Computed values

IrSi2 (P-62m) by optB88-vdW => mean density of states in a window of roughly ±0.2 eV centred on E_F 0.540 states/eV per atom
NiCo2Ge2 (P3m1) by r²SCAN => phonon contribution to the basal-plane electrical resistivity at 300 K 15.29 micro-ohm cm, phonon contribution to the c-axis resistivity at 300 K 32.60 micro-ohm cm, e-ph coupling constant 0.269, electronic MFP λ_e (T = 300 K) 6.472 nm
Zr4S5Se3 (Pm) by r2SCAN+D3(BJ) => D_calc 4.414 g/cm3, mean distance to the closest neighbouring atom 2.588 Å, a-axis length 6.428 Å, b-axis lattice constant 3.714 Å, lattice constant c 12.01 Å, β angle of the conventional unit cell 90.30 deg
CsNa2Au3 (P4/mmm) by PET-OMat-S (machine-learned potential) => enthalpy of formation -0.27 eV/atom